DFT-PBEsol run on FeMn3PtNi3 intermetallic in P-4m2 finished: computed band gap = 0.00 eV
rVV10 run on Nb1 Pt1 S2 Se2 in C2/m finished: energy of formation = -0.54 eV/atom
PET-OMAD-S (machine-learned potential) run on Ge8Se3Te5 in Cm, +1.5% biaxial strain in the (001) plane finished: energy relative to the unstrained cell = 2.004 meV/atom, mean in-plane stress, positive in tension = 0.858 GPa
PBE+D3 run on CdCl2 in R-3m (remark: doubtful: it includes the strain energy of another functional's geometry) finished: energy of formation = -1.18 eV/atom; vs measured: formation enthalpy = -391.5 kJ/mol (298 K)
vdW-DF-cx run on ordered Mg0.5Hg0.5S in R3m, +3% isotropic strain within the (0001) plane finished: energy relative to the unstrained cell = 12.51 meV/atom, mean in-plane stress, positive in tension = 2.720 GPa
rigid-ion Morse (force field) run on ordered Ge0.25Si0.75O2 in C2, +2% isotropic strain within the (001) plane finished: volume = 15.4 Å³/atom
SCAN run on HfSnS4 (hafnium tin sulfide) in I-4m2 finished: computed band gap = 1.09 eV
DFT-PBEsol run on 2H-barium manganite in P6_3/mmc, non-spin-polarized finished: energy relative to the ferromagnetic start = 471.3 meV per Mn atom
DFT (LDA) run on rock salt tantalum carbide in Fm-3m, +1.5% [001] uniaxial strain finished: density of states within about 0.2 eV of the Fermi level = 0.320 states/eV per atom, mean Fermi velocity = 9.364 10⁵ m/s
r2SCAN+D3(BJ) run on Al1 B1 N2 in Imm2, -0.8% [010] uniaxial strain finished: lattice constant a = 2.667 Å, lattice constant b = 24.94 Å, lattice constant c = 4.545 Å, density = 2.891 g/cm³, mean distance to the nearest neighbour = 1.622 Å, shortest distance from N to its first shell of neighbours = 1.471 Å
DFT-PBE run on Cu2In2SnSb (copper indium tin antimonide) in P-4m2, biaxially strained by +4.5% in the (001) plane, cell otherwise fixed finished: computed band gap = 0.00 eV
DFT-PBE run on Ge1 Si1 Ta1 Ti1 in Pm (remark: doubtful: it includes the strain energy of another functional's geometry) finished: energy of formation = -0.44 eV/atom